Calculated properties

Within binary-encounter-Bethe (BEB) theory on Hartree-Fock orbitals with an ωB97M-V threshold, gaseous HfCl(OH)3 (name: chlorotrihydroxohafnium) (remark: not checked against measurements; Hartree-Fock's electronic state may differ from DFT's) is found to have a total ionization cross section at an incident electron energy of 12 eV of 0.196 Å², a total ionization cross section at an incident electron energy of 15 eV of 1.26 Å², a total ionization cross section at an incident electron energy of 20 eV of 3.84 Å², a total ionization cross section at an incident electron energy of 30 eV of 7.62 Å², a total ionization cross section at an incident electron energy of 50 eV of 10.9 Å² and a total ionization cross section at an incident electron energy of 70 eV of 12.0 Å².

Within binary-encounter-Bethe (BEB) theory on Hartree-Fock orbitals with an ωB97M-V threshold, gaseous BH2(NCO) (name: (isocyanato)borane) (remark: not checked against measurements) is found to have a total ionization cross section at an incident electron energy of 12 eV of 0.0898 Å², a total ionization cross section at an incident electron energy of 15 eV of 0.477 Å², a total ionization cross section at an incident electron energy of 20 eV of 1.58 Å², a total ionization cross section at an incident electron energy of 30 eV of 3.71 Å², a total ionization cross section at an incident electron energy of 50 eV of 5.70 Å² and a total ionization cross section at an incident electron energy of 70 eV of 6.32 Å².

gaseous Ni(OAc)2 (name: bis(acetato)nickel) was studied in binary-encounter-Bethe (BEB) theory on Hartree-Fock orbitals with an ωB97M-V threshold (remark: not checked against measurements; Hartree-Fock's electronic state may differ from DFT's; a ground state's spin is unsure), where its total ionization cross section at an incident electron energy of 12 eV equals 0.287 Å², its total ionization cross section at an incident electron energy of 15 eV equals 1.11 Å², its total ionization cross section at an incident electron energy of 20 eV equals 3.72 Å², its total ionization cross section at an incident electron energy of 30 eV equals 8.65 Å², its total ionization cross section at an incident electron energy of 50 eV equals 13.7 Å² and its total ionization cross section at an incident electron energy of 70 eV equals 15.5 Å².

Within binary-encounter-Bethe (BEB) theory on Hartree-Fock orbitals with an ωB97M-V threshold, gaseous WO2F (name: fluorodioxotungsten) (remark: not checked against measurements; Hartree-Fock's electronic state may differ from DFT's) is found to have a total ionization cross section at an incident electron energy of 12 eV of 0.0851 Å², a total ionization cross section at an incident electron energy of 15 eV of 0.363 Å², a total ionization cross section at an incident electron energy of 20 eV of 1.53 Å², a total ionization cross section at an incident electron energy of 30 eV of 3.79 Å², a total ionization cross section at an incident electron energy of 50 eV of 6.00 Å² and a total ionization cross section at an incident electron energy of 70 eV of 6.85 Å².

Within binary-encounter-Bethe (BEB) theory on Hartree-Fock orbitals with an ωB97M-V threshold, gaseous C2H2 (name: acetylene) (remark: not checked against measurements) is found to have a total ionization cross section at an incident electron energy of 12 eV of 0.146 Å², a total ionization cross section at an incident electron energy of 15 eV of 0.783 Å², a total ionization cross section at an incident electron energy of 20 eV of 1.67 Å², a total ionization cross section at an incident electron energy of 30 eV of 3.06 Å², a total ionization cross section at an incident electron energy of 50 eV of 4.21 Å² and a total ionization cross section at an incident electron energy of 70 eV of 4.44 Å².

gaseous SbO(OH) (name: hydroxooxoantimony) was studied in binary-encounter-Bethe (BEB) theory on Hartree-Fock orbitals with an ωB97M-V threshold (remark: not checked against measurements), where its total ionization cross section at an incident electron energy of 12 eV equals 0.244 Å², its total ionization cross section at an incident electron energy of 15 eV equals 0.978 Å², its total ionization cross section at an incident electron energy of 20 eV equals 2.46 Å², its total ionization cross section at an incident electron energy of 30 eV equals 4.68 Å², its total ionization cross section at an incident electron energy of 50 eV equals 6.57 Å² and its total ionization cross section at an incident electron energy of 70 eV equals 7.08 Å².

gaseous CrO2F (name: fluorodioxochromium) was studied in binary-encounter-Bethe (BEB) theory on Hartree-Fock orbitals with an ωB97M-V threshold (remark: not checked against measurements; its ionization threshold is unsure; Hartree-Fock's electronic state may differ from DFT's), where its total ionization cross section at an incident electron energy of 12 eV equals 0.0101 Å², its total ionization cross section at an incident electron energy of 15 eV equals 0.103 Å², its total ionization cross section at an incident electron energy of 20 eV equals 0.801 Å², its total ionization cross section at an incident electron energy of 30 eV equals 2.61 Å², its total ionization cross section at an incident electron energy of 50 eV equals 4.58 Å² and its total ionization cross section at an incident electron energy of 70 eV equals 5.44 Å².

Within binary-encounter-Bethe (BEB) theory on Hartree-Fock orbitals with an ωB97M-V threshold, gaseous P(CF3) (name: (trifluoromethyl)phosphorus) (remark: not checked against measurements) is found to have a total ionization cross section at an incident electron energy of 12 eV of 0.249 Å², a total ionization cross section at an incident electron energy of 15 eV of 0.824 Å², a total ionization cross section at an incident electron energy of 20 eV of 1.80 Å², a total ionization cross section at an incident electron energy of 30 eV of 3.93 Å², a total ionization cross section at an incident electron energy of 50 eV of 6.15 Å² and a total ionization cross section at an incident electron energy of 70 eV of 6.96 Å².

gaseous SbCl5 (name: antimony pentachloride) was studied in binary-encounter-Bethe (BEB) theory on Hartree-Fock orbitals with an ωB97M-V threshold (remark: not checked against measurements), where its total ionization cross section at an incident electron energy of 12 eV equals 0.101 Å², its total ionization cross section at an incident electron energy of 15 eV equals 1.65 Å², its total ionization cross section at an incident electron energy of 20 eV equals 6.13 Å², its total ionization cross section at an incident electron energy of 30 eV equals 12.2 Å², its total ionization cross section at an incident electron energy of 50 eV equals 17.2 Å² and its total ionization cross section at an incident electron energy of 70 eV equals 18.1 Å².

gaseous YCl2(OEt) (name: dichloro(ethoxo)yttrium) was studied in binary-encounter-Bethe (BEB) theory on Hartree-Fock orbitals with an ωB97M-V threshold (remark: not checked against measurements; Hartree-Fock's electronic state may differ from DFT's), where its total ionization cross section at an incident electron energy of 12 eV equals 0.185 Å², its total ionization cross section at an incident electron energy of 15 eV equals 2.17 Å², its total ionization cross section at an incident electron energy of 20 eV equals 6.06 Å², its total ionization cross section at an incident electron energy of 30 eV equals 11.3 Å², its total ionization cross section at an incident electron energy of 50 eV equals 15.8 Å² and its total ionization cross section at an incident electron energy of 70 eV equals 16.8 Å².

gaseous LaCl3(AsH3) (name: (arsine)trichlorolanthanum) was studied in binary-encounter-Bethe (BEB) theory on Hartree-Fock orbitals with an ωB97M-V threshold (remark: not checked against measurements; Hartree-Fock's electronic state may differ from DFT's), where its total ionization cross section at an incident electron energy of 12 eV equals 0.239 Å², its total ionization cross section at an incident electron energy of 15 eV equals 3.06 Å², its total ionization cross section at an incident electron energy of 20 eV equals 8.03 Å², its total ionization cross section at an incident electron energy of 30 eV equals 13.9 Å², its total ionization cross section at an incident electron energy of 50 eV equals 18.4 Å² and its total ionization cross section at an incident electron energy of 70 eV equals 19.1 Å².

Within binary-encounter-Bethe (BEB) theory on Hartree-Fock orbitals with an ωB97M-V threshold, gaseous Si(O)HBr (name: bromohydridooxosilicon) (remark: not checked against measurements) is found to have a total ionization cross section at an incident electron energy of 12 eV of 0.201 Å², a total ionization cross section at an incident electron energy of 15 eV of 1.10 Å², a total ionization cross section at an incident electron energy of 20 eV of 3.06 Å², a total ionization cross section at an incident electron energy of 30 eV of 5.74 Å², a total ionization cross section at an incident electron energy of 50 eV of 7.89 Å² and a total ionization cross section at an incident electron energy of 70 eV of 8.32 Å².

Within binary-encounter-Bethe (BEB) theory on Hartree-Fock orbitals with an ωB97M-V threshold, gaseous AlHBr2 (name: dibromohydridoaluminium) (remark: not checked against measurements) is found to have a total ionization cross section at an incident electron energy of 12 eV of 0.234 Å², a total ionization cross section at an incident electron energy of 15 eV of 2.04 Å², a total ionization cross section at an incident electron energy of 20 eV of 5.09 Å², a total ionization cross section at an incident electron energy of 30 eV of 8.58 Å², a total ionization cross section at an incident electron energy of 50 eV of 10.8 Å² and a total ionization cross section at an incident electron energy of 70 eV of 10.9 Å².

Within binary-encounter-Bethe (BEB) theory on Hartree-Fock orbitals with an ωB97M-V threshold, gaseous B2Cl4 (name: diboron tetrachloride) (remark: not checked against measurements) is found to have a total ionization cross section at an incident electron energy of 12 eV of 0.158 Å², a total ionization cross section at an incident electron energy of 15 eV of 1.33 Å², a total ionization cross section at an incident electron energy of 20 eV of 4.84 Å², a total ionization cross section at an incident electron energy of 30 eV of 9.90 Å², a total ionization cross section at an incident electron energy of 50 eV of 14.1 Å² and a total ionization cross section at an incident electron energy of 70 eV of 14.9 Å².

Within binary-encounter-Bethe (BEB) theory on Hartree-Fock orbitals with an ωB97M-V threshold, gaseous NHBr (name: bromohydridonitrogen) (remark: not checked against measurements) is found to have a total ionization cross section at an incident electron energy of 12 eV of 0.196 Å², a total ionization cross section at an incident electron energy of 15 eV of 0.940 Å², a total ionization cross section at an incident electron energy of 20 eV of 2.29 Å², a total ionization cross section at an incident electron energy of 30 eV of 4.11 Å², a total ionization cross section at an incident electron energy of 50 eV of 5.57 Å² and a total ionization cross section at an incident electron energy of 70 eV of 5.84 Å².

gaseous (SiH3)2O (name: disiloxane) was studied in binary-encounter-Bethe (BEB) theory on Hartree-Fock orbitals with an ωB97M-V threshold (remark: not checked against measurements), where its total ionization cross section at an incident electron energy of 12 eV equals 0.0924 Å², its total ionization cross section at an incident electron energy of 15 eV equals 0.961 Å², its total ionization cross section at an incident electron energy of 20 eV equals 3.11 Å², its total ionization cross section at an incident electron energy of 30 eV equals 6.38 Å², its total ionization cross section at an incident electron energy of 50 eV equals 8.80 Å² and its total ionization cross section at an incident electron energy of 70 eV equals 9.23 Å².

Within binary-encounter-Bethe (BEB) theory on Hartree-Fock orbitals with an ωB97M-V threshold, gaseous CoO(OH)2 (name: dihydroxooxocobalt) (remark: not checked against measurements; its ionization threshold is unsure; Hartree-Fock's electronic state may differ from DFT's) is found to have a total ionization cross section at an incident electron energy of 12 eV of 0.0342 Å², a total ionization cross section at an incident electron energy of 15 eV of 0.283 Å², a total ionization cross section at an incident electron energy of 20 eV of 1.45 Å², a total ionization cross section at an incident electron energy of 30 eV of 3.59 Å², a total ionization cross section at an incident electron energy of 50 eV of 5.88 Å² and a total ionization cross section at an incident electron energy of 70 eV of 6.79 Å².

Within binary-encounter-Bethe (BEB) theory on Hartree-Fock orbitals with an ωB97M-V threshold, gaseous MoF2Cl3 (name: trichlorodifluoromolybdenum) (remark: not checked against measurements; its ionization threshold is unsure; Hartree-Fock's electronic state may differ from DFT's) is found to have a total ionization cross section at an incident electron energy of 12 eV of 0.264 Å², a total ionization cross section at an incident electron energy of 15 eV of 1.27 Å², a total ionization cross section at an incident electron energy of 20 eV of 4.09 Å², a total ionization cross section at an incident electron energy of 30 eV of 8.64 Å², a total ionization cross section at an incident electron energy of 50 eV of 12.8 Å² and a total ionization cross section at an incident electron energy of 70 eV of 13.9 Å².

Within binary-encounter-Bethe (BEB) theory on Hartree-Fock orbitals with an ωB97M-V threshold, gaseous c-C4F7 (name: heptafluorocyclobutyl radical) (remark: not checked against measurements) is found to have a total ionization cross section at an incident electron energy of 12 eV of 0.0530 Å², a total ionization cross section at an incident electron energy of 15 eV of 0.204 Å², a total ionization cross section at an incident electron energy of 20 eV of 0.812 Å², a total ionization cross section at an incident electron energy of 30 eV of 3.91 Å², a total ionization cross section at an incident electron energy of 50 eV of 8.19 Å² and a total ionization cross section at an incident electron energy of 70 eV of 10.2 Å².

gaseous FeO2 (name: iron dioxide) was studied in binary-encounter-Bethe (BEB) theory on Hartree-Fock orbitals with an ωB97M-V threshold (remark: not checked against measurements; its ionization threshold is unsure; Hartree-Fock's electronic state may differ from DFT's; a ground state's spin is unsure), where its total ionization cross section at an incident electron energy of 12 eV equals 0.0917 Å², its total ionization cross section at an incident electron energy of 15 eV equals 0.603 Å², its total ionization cross section at an incident electron energy of 20 eV equals 1.65 Å², its total ionization cross section at an incident electron energy of 30 eV equals 3.28 Å², its total ionization cross section at an incident electron energy of 50 eV equals 4.93 Å² and its total ionization cross section at an incident electron energy of 70 eV equals 5.54 Å².

gaseous AlH2(OSiH3) (name: dihydrido(siloxo)aluminium) was studied in binary-encounter-Bethe (BEB) theory on Hartree-Fock orbitals with an ωB97M-V threshold (remark: not checked against measurements), where its total ionization cross section at an incident electron energy of 12 eV equals 0.193 Å², its total ionization cross section at an incident electron energy of 15 eV equals 1.16 Å², its total ionization cross section at an incident electron energy of 20 eV equals 3.40 Å², its total ionization cross section at an incident electron energy of 30 eV equals 6.46 Å², its total ionization cross section at an incident electron energy of 50 eV equals 8.61 Å² and its total ionization cross section at an incident electron energy of 70 eV equals 8.92 Å².

Within binary-encounter-Bethe (BEB) theory on Hartree-Fock orbitals with an ωB97M-V threshold, gaseous tfac (name: the neutral radical of the trifluoroacetylacetonato ligand) (remark: not checked against measurements) is found to have a total ionization cross section at an incident electron energy of 12 eV of 0.0686 Å², a total ionization cross section at an incident electron energy of 15 eV of 0.453 Å², a total ionization cross section at an incident electron energy of 20 eV of 2.06 Å², a total ionization cross section at an incident electron energy of 30 eV of 6.22 Å², a total ionization cross section at an incident electron energy of 50 eV of 10.9 Å² and a total ionization cross section at an incident electron energy of 70 eV of 12.8 Å².

Within binary-encounter-Bethe (BEB) theory on Hartree-Fock orbitals with an ωB97M-V threshold, gaseous BF2(NH2) (name: aminodifluoroborane) (remark: not checked against measurements) is found to have a total ionization cross section at an incident electron energy of 12 eV of 0.0392 Å², a total ionization cross section at an incident electron energy of 15 eV of 0.282 Å², a total ionization cross section at an incident electron energy of 20 eV of 0.839 Å², a total ionization cross section at an incident electron energy of 30 eV of 2.56 Å², a total ionization cross section at an incident electron energy of 50 eV of 4.47 Å² and a total ionization cross section at an incident electron energy of 70 eV of 5.24 Å².

Within binary-encounter-Bethe (BEB) theory on Hartree-Fock orbitals with an ωB97M-V threshold, gaseous TiCl3(NCO) (name: trichloro(isocyanato)titanium) (remark: not checked against measurements; Hartree-Fock's electronic state may differ from DFT's) is found to have a total ionization cross section at an incident electron energy of 12 eV of 0.0996 Å², a total ionization cross section at an incident electron energy of 15 eV of 1.11 Å², a total ionization cross section at an incident electron energy of 20 eV of 4.55 Å², a total ionization cross section at an incident electron energy of 30 eV of 9.60 Å², a total ionization cross section at an incident electron energy of 50 eV of 14.1 Å² and a total ionization cross section at an incident electron energy of 70 eV of 15.2 Å².

gaseous PCl2(OiPr) (name: dichloro(isopropoxy)phosphine) was studied in binary-encounter-Bethe (BEB) theory on Hartree-Fock orbitals with an ωB97M-V threshold (remark: not checked against measurements), where its total ionization cross section at an incident electron energy of 12 eV equals 0.308 Å², its total ionization cross section at an incident electron energy of 15 eV equals 1.63 Å², its total ionization cross section at an incident electron energy of 20 eV equals 5.49 Å², its total ionization cross section at an incident electron energy of 30 eV equals 11.3 Å², its total ionization cross section at an incident electron energy of 50 eV equals 16.5 Å² and its total ionization cross section at an incident electron energy of 70 eV equals 17.6 Å².

Within binary-encounter-Bethe (BEB) theory on Hartree-Fock orbitals with an ωB97M-V threshold, gaseous La(OH)3 (name: trihydroxolanthanum) (remark: not checked against measurements; Hartree-Fock's electronic state may differ from DFT's) is found to have a total ionization cross section at an incident electron energy of 12 eV of 0.150 Å², a total ionization cross section at an incident electron energy of 15 eV of 1.30 Å², a total ionization cross section at an incident electron energy of 20 eV of 3.39 Å², a total ionization cross section at an incident electron energy of 30 eV of 6.36 Å², a total ionization cross section at an incident electron energy of 50 eV of 9.39 Å² and a total ionization cross section at an incident electron energy of 70 eV of 10.4 Å².

gaseous SnH3F (name: fluorotrihydridotin) was studied in binary-encounter-Bethe (BEB) theory on Hartree-Fock orbitals with an ωB97M-V threshold (remark: not checked against measurements), where its total ionization cross section at an incident electron energy of 12 eV equals 0.00923 Å², its total ionization cross section at an incident electron energy of 15 eV equals 0.706 Å², its total ionization cross section at an incident electron energy of 20 eV equals 2.02 Å², its total ionization cross section at an incident electron energy of 30 eV equals 3.96 Å², its total ionization cross section at an incident electron energy of 50 eV equals 5.40 Å² and its total ionization cross section at an incident electron energy of 70 eV equals 5.69 Å².